DFT results

Q: What does MACE-MPA-0 (machine-learned potential) give for Fe₈Li₃ZnGe₄ [I4/mmm]?
A: The elastic constant C11 is 65.84 GPa, the elastic constant C12 is 95.35 GPa, the elastic constant C13 is 47.21 GPa, the elastic constant C33 is 105.0 GPa and the elastic constant C44 is 67.78 GPa.

Q: What does PET-OMat-S (machine-learned potential) give for Pd₂AuIn [P4₂/mmc]?
A: The elastic constant C11 is 126.6 GPa, the elastic constant C12 is 141.1 GPa, the elastic constant C13 is 121.6 GPa, the elastic constant C33 is 158.9 GPa and the elastic constant C44 is 60.41 GPa.

Task: estimate the PET-OMat-S (machine-learned potential) result for HgSn4Se5 [R-3m].
Answer: elastic constant C11 50.00 GPa, elastic constant C12 54.89 GPa, elastic constant C13 39.33 GPa, elastic constant C33 63.18 GPa and elastic constant C44 -27.57 GPa

Q: What does r²SCAN give for AgF2H [R-3m]?
A: The elastic constant C11 is 44.08 GPa, the elastic constant C12 is 43.32 GPa, the elastic constant C13 is 53.58 GPa, the elastic constant C33 is 77.89 GPa and the elastic constant C44 is 1.95 GPa.

Q: What does SevenNet-0 (machine-learned potential) give for CdRhH₆ [R3̄] (remark: doubtful: it relaxed to a cell whose proportions differ from the given one's by over 8%)?
A: The elastic constant C11 is 102.7 GPa, the elastic constant C12 is 64.88 GPa, the elastic constant C13 is 56.15 GPa, the elastic constant C33 is 128.2 GPa and the elastic constant C44 is 9.24 GPa.

Task: estimate the MACE-MPA-0 (machine-learned potential) result for CsBr₃ [R3̄m].
Answer: elastic constant C11 9.76 GPa, elastic constant C12 5.83 GPa, elastic constant C13 7.53 GPa, elastic constant C33 14.75 GPa and elastic constant C44 -0.18 GPa

Q: What does SevenNet-0 (machine-learned potential) give for Pt2Ge3 [P-3m1] (remark: doubtful: the cell is unstable against strain in DFT)?
A: The elastic constant C11 is 136.2 GPa, the elastic constant C12 is 136.5 GPa, the elastic constant C13 is 109.5 GPa, the elastic constant C33 is 153.4 GPa and the elastic constant C44 is 17.76 GPa.

Q: What does PET-OMat-S (machine-learned potential) give for Mn₅CuGa₄ [P4/mmm]?
A: The elastic constant C11 is 46.01 GPa, the elastic constant C12 is 144.7 GPa, the elastic constant C13 is 79.97 GPa, the elastic constant C33 is 157.8 GPa and the elastic constant C44 is 54.72 GPa.

Q: What does GAM give for GdOH [R3̄m] (with the lattice vectors of AcOH)?
A: The elastic constant C11 is 48.19 GPa, the elastic constant C12 is 3.04 GPa, the elastic constant C13 is -11.76 GPa, the elastic constant C33 is -51.73 GPa, the elastic constant C44 is 28.16 GPa and the largest spin moment on one atom is 6.718 μB.

Q: What does PET-OMat-S (machine-learned potential) give for TaTiRh₂ [P4/mmm]?
A: The elastic constant C11 is 306.2 GPa, the elastic constant C12 is 137.2 GPa, the elastic constant C13 is 155.1 GPa, the elastic constant C33 is 323.4 GPa and the elastic constant C44 is 39.80 GPa.

Q: What does BEEF-vdW give for Pb2CdSeO6 [Fm-3m] (remark: doubtful: the cell is unstable against strain in DFT)?
A: The elastic constant C11 is 192.4 GPa, the elastic constant C12 is 79.89 GPa and the elastic constant C44 is -55.97 GPa.

Q: What does HISS give for Ti₅WZn₂ [I4/mmm] (remark: doubtful: the cell is unstable against strain in DFT)?
A: The elastic constant C11 is 217.5 GPa, the elastic constant C12 is 104.6 GPa, the elastic constant C13 is 130.0 GPa, the elastic constant C33 is 179.3 GPa and the elastic constant C44 is 128.9 GPa.

Task: estimate the PET-MAD-S 1.6 (machine-learned potential) result for HfTiGe [P4/nmm].
Answer: elastic constant C11 120.6 GPa, elastic constant C12 121.5 GPa, elastic constant C13 77.54 GPa, elastic constant C33 225.6 GPa and elastic constant C44 62.86 GPa

Q: What does PET-OMat-S (machine-learned potential) give for Au2Sb3 [P63/mmc]?
A: The elastic constant C11 is 84.72 GPa, the elastic constant C12 is 71.89 GPa, the elastic constant C13 is 74.27 GPa, the elastic constant C33 is 70.04 GPa and the elastic constant C44 is 3.53 GPa.

Task: estimate the r²SCAN result for TaLi5Zn4 [P4/mmm].
Answer: elastic constant C11 99.16 GPa, elastic constant C12 37.03 GPa, elastic constant C13 35.00 GPa, elastic constant C33 49.53 GPa and elastic constant C44 36.33 GPa

Task: estimate the GGA-PBEsol result for RuCu3Al [I4mm] (remark: doubtful: the cell is unstable against strain in DFT).
Answer: elastic constant C11 175.5 GPa, elastic constant C12 193.7 GPa, elastic constant C13 168.0 GPa, elastic constant C33 214.1 GPa and elastic constant C44 135.3 GPa